r2SCAN meta-GGA predicts that the neutral V(Mo) defect (site 2 of 2) in TaMoCN in P3m1, No. 156 (32 atoms per supercell) has an average outward displacement of the defect's nearest neighbors of 0.059 Å and a maximum host-atom displacement of 0.144 Å. r2SCAN+rVV10 gives a neutral W vacancy (next to 6 Se) in W2MoSe2Te4 in P3m1 (36-atom cell) an average outward displacement of the defect's nearest neighbors of 0.039 Å and a maximum host-atom displacement of 0.088 Å. r2SCAN meta-GGA predicts that the neutral V(Mg) defect in MgCu2SbS4 in I-42m, No. 121 (32 atoms per supercell) has an average outward displacement of the defect's nearest neighbors of -0.067 Å and a maximum host-atom displacement of 0.162 Å. r2SCAN meta-GGA gives a neutral Al vacancy (next to 4 Al and 4 Ti) in TiRuAl2 in F-43m (32-atom cell) an average outward displacement of the defect's nearest neighbors of -0.129 Å and a maximum host-atom displacement of 0.199 Å.